* FeGaF6 (space group R-3): DFT-r2SCAN ΔH$_{f}$ -2.75 eV/atom
* KWSbO6 (space group P-1), gap: HSE06: the Bethe-Salpeter equation (on r2SCAN's bands, from HSE06's gap) excitation energy of the lowest bright exciton (using the HSE06 band gap) 3.90 eV
* KCuS (potassium copper sulfide) (space group P4/nmm): DFT-HSE06 calculated minimum direct energy gap 1.71 eV
* Rh$_{3}$B (rhodium boride) (space group Cmcm): DFT-r2SCAN calculated density 11.07 g/cm³, atomization energy per atom 5.84 eV/atom, N(E$_{F}$) 0.96 per eV per atom
* CoMoN2 (space group P63/mmc): DFT-r2SCAN maximum local magnetic moment 2.26 Bohr magnetons, saturation magnetization 0.00 T, FM stabilisation energy against the most favourable competing order -79 meV per magnetic atom
* RbKTc$_{2}$Cl$_{6}$ (rubidium potassium technetium chloride) (space group Fm-3m): DFT-r2SCAN magnetization M 1.00 μB per atom
* CsFeO$_{2}$ (cesium iron oxide) (space group I-42d): r2SCAN+U ΔH$_{f}$ -1.78 eV/atom
* trirutile Cr$_{2}$WO$_{6}$: DFT-PBE ΔH$_{f}$ -2.05 eV/atom
* Cu2Be7Te8 (space group Pm): DFT-r2SCAN magnetization M 0.00 μB per atom
* CuRhO(AsO$_{4}$) (space group C2/c): DFT-r2SCAN maximal altermagnetic spin-splitting energy 0.25 eV, mean altermagnetic spin-splitting energy ⟨ΔE⟩ 0.039 eV, E(lowest non-altermagnetic order) − E(lowest altermagnetic order) 1.4 meV per magnetic atom
* Li$_{3}$Fe$_{2}$O$_{5}$ (lithium iron oxide) (space group C2/m): r2SCAN+U maximum local magnetic moment 3.84 Bohr magnetons, saturation magnetization 0.00 T, FM stabilisation energy against the most favourable competing order -24.7 meV per magnetic atom
* BaPbAu$_{4}$S$_{4}$ (barium lead gold sulfide) (space group C2): PBEsol, at 300 K with vibrations atomic volume at 300 K with phonon contributions (PBEsol) 25.30 Å^3/atom
* Nb$_{3}$Mn$_{6}$Fe$_{2}$B$_{4}$ (niobium manganese iron boride) (space group Immm): DFT-r2SCAN ΔH$_{f}$ -0.36 eV/atom
* bismuth(III) bromide (space group C2/m): DFT-PBE calculated minimum direct energy gap 2.95 eV
* Rb$_{2}$Mn$_{3}$Se$_{4}$ (rubidium manganese selenide) (space group Ibam): r2SCAN+rVV10 transport spin polarization for the optimal current direction 0.0 %, maximal altermagnetic spin-splitting energy 0.00 eV, mean altermagnetic spin-splitting energy ⟨ΔE⟩ 0.000 eV
* Cs$_{2}$H$_{17}$ (cesium hydride) (space group Pmm2): DFT-r2SCAN ΔH$_{f}$ -0.05 eV/atom
* Ta-Os-Ga compound Ta$_{2}$Os$_{2}$Ga (space group R-3m): DFT-r2SCAN bulk elastic modulus 268 GPa
* Li$_{4}$CoTeO$_{6}$ (space group C2): r2SCAN+U V/N 9.3 Å^3/atom
* B8 magnesium telluride: DFT-r2SCAN calculated minimum direct energy gap 2.73 eV [experiment: MgTe (zincblende, F-43m): band gap = 3.4 eV (direct, low temperature)]
* CsK2Au3Sb2 (space group R-3m): DFT-r2SCAN ΔH$_{f}$ -0.57 eV/atom
* TaNbO$_{4}$Cl$_{2}$ (space group P2$_{1}$/m): r2SCAN+rVV10 rigidity modulus 35 GPa, Young's modulus E 88 GPa
* BeB2O4 (space group Pna21): DFT-HSE06 calculated bandgap 10.38 eV
* La-Au-Pb compound La$_{2}$Au$_{2}$Pb (space group P4/mbm): DFT-PBE V/N 27.7 Å^3/atom
* dimanganese nitride (space group P4/nmm): DFT-r2SCAN FM stabilisation energy against the most favourable competing order -304 meV per magnetic atom
* Pb$_{2}$MgBr$_{2}$F$_{4}$ (space group P4mm): r2SCAN+rVV10 calculated density 5.49 g/cm³, E$_{compound}$ − E$_{competing}$ phases 171 meV/atom, atomization energy per atom 3.99 eV/atom
* BaBeO2 (space group I4/mcm): r2SCAN+rVV10 calculated density 4.79 g/cm³, atomization energy per atom 5.68 eV/atom
* MnPd$_{3}$O$_{8}$ (manganese palladium oxide) (space group R-3m): DFT-r2SCAN rigidity modulus 52 GPa, Young's modulus E 133 GPa
* Ba$_{2}$TbVO$_{6}$ (barium terbium vanadium oxide) (space group Fm-3m): DFT-r2SCAN calculated density 6.80 g/cm³, E$_{compound}$ − E$_{competing}$ phases 103 meV/atom
* cubic perovskite potassium trifluoroberyllate: DFT-r2SCAN magnetization M 0.00 μB per atom
* Fe$_{2}$UO$_{6}$ (iron uranium oxide) (space group P2$_{1}$/c): DFT-r2SCAN magnetization M 0.00 μB per atom
* MnFeO$_{3}$ (manganese iron oxide) (space group Cc), transition: Néel: r2SCAN+U fit to orders, Monte Carlo Néel temperature T$_{N}$ from a fit to the energies of magnetic orderings 470 K [experiment: MnFeO3 (Ia-3): Néel temperature = 58 K]
* Se$_{4}$SCl$_{2}$ (space group P1): r2SCAN+rVV10 V/N 27.2 Å^3/atom